Computed values

3C-SiC (space group F-43m), Zr on Si's site, neutral by HSE06 (partly with r2SCAN force constants) + T-matrix and Boltzmann transport (remark: the same calculation in r2SCAN missed its lab check; may not be converged in the phonon mesh; rough, as it's largely extrapolated to long waves; from a small supercell, whose images affect the defect strongly) → phonon thermal conductivity at 300 K and a defect density of 1 × 10²¹ cm⁻³ 75.0 W/(m·K)